Calculated properties

[r2SCAN on HSE06 geometries] low quartz (SiO2), Au interstitial, charge +2, spin 1/2, about C2 symmetry, nucleus: O with 2 Si at 1.57 to 1.64 Å, 4.17 Å from the atom with the most spin, mean of 2 alike (remark: in a test radical the isotropic part was over 25% off the all-electron value): isotropic ¹⁷O hyperfine constant A_iso = -1.15 MHz, axial component of the ¹⁷O hyperfine tensor, (A∥ − A_iso)/2 = -1.75 MHz